trigonal SrLa2Mn3O9 (P-3m1, No. 164) | r2SCAN+U | stiffness coefficient c11: 328 GPa | stiffness coefficient c12: 115 GPa | stiffness coefficient c13: 114 GPa | stiffness coefficient c33: 327 GPa | stiffness coefficient c44: 101 GPa | stiffness coefficient c14: 3.1 GPa
hexagonal Pd6Zn2P (P-62m, No. 189) | r2SCAN | interband ε_2 at 0.5 eV: 100 | interband ε_2 at 0.75 eV: 69 | interband ε_2 at 1 eV: 31 | interband ε_2 at 1.25 eV: 21 | interband ε_2 at 1.5 eV: 15 | interband ε_2 at 2 eV: 13
FeTi6S12 (C2/m) | r2SCAN | average atomic basin volume of iron from Bader analysis: 10.4 Å³ | average atomic basin volume of titanium from Bader analysis: 8.8 Å³ | average atomic basin volume of sulfur from Bader analysis: 24.1 Å³
monoclinic Nd3IrO7 (Pm, No. 6) | r2SCAN | maximum sphere-projected spin moment m_s without 4f moments: 0.80 Bohr magnetons | ΔE (lowest non-altermagnetic order minus lowest altermagnetic order): -0.9 meV per magnetic atom
tetragonal rubidium tetrafluoroaluminate (RbAlF4) (P4/mbm, No. 127) | r2SCAN | compression modulus: 52 GPa
La2Au3Zn4Al (P-4m2) | r2SCAN | average atomic basin volume of lanthanum from Bader analysis: 22.5 Å³ | average atomic basin volume of gold from Bader analysis: 26.3 Å³ | average atomic basin volume of zinc from Bader analysis: 16.5 Å³ | average atomic basin volume of aluminum from Bader analysis: 14.5 Å³
monoclinic HgZr(AsO4)2 (C2/m, No. 12) | r2SCAN | E_hull: 0.0 meV/atom | crystal binding energy relative to isolated atoms: 4.69 eV/atom | volumetric mass density: 4.97 g/cc | ΔE_f with SOC: -1.803 eV/atom
monoclinic KAuGeS3 (P21/c, No. 14) | r2SCAN+rVV10 | hole effective mass along the b axis: 2.1 m_e | hole mass along an axis tilted 9° from [101]: 6.4 m_e | hole mass along an axis tilted 3° from [10−1]: 8.7 m_e
cubic cesium hexabromotantalate(V) (CsTaBr6) (F-43m, No. 216) | r2SCAN+rVV10 | Cs 5p orbital occupancy per atom: 6.0 | centre of gravity of the occupied Cs 5p states with respect to the top of the valence band: -6.63 eV | Ta 5d orbital occupancy per atom: 3.4 | Br 4p orbital occupancy per atom: 5.3 | centre of gravity of the occupied Br 4p states with respect to the top of the valence band: -1.61 eV
trigonal RbNaHfF6 (P-31c, No. 163) | r2SCAN | formation energy: -3.7 eV/atom
monoclinic C11H15NO2 (P21, No. 4) | r2SCAN+rVV10 | G-modulus: 5.8 GPa | Young modulus: 15.3 GPa | Poisson's coefficient ν: 0.32 | volumetric mass density: 1.35 g/cc | K: 13.7 GPa | A^U: 3.5
orthorhombic Ba2Ag5In5 (Pmmm, No. 47) | r2SCAN | hyperbolic window width: 0.00 eV | average interband ε₂ between 800 and 2500 nm: 41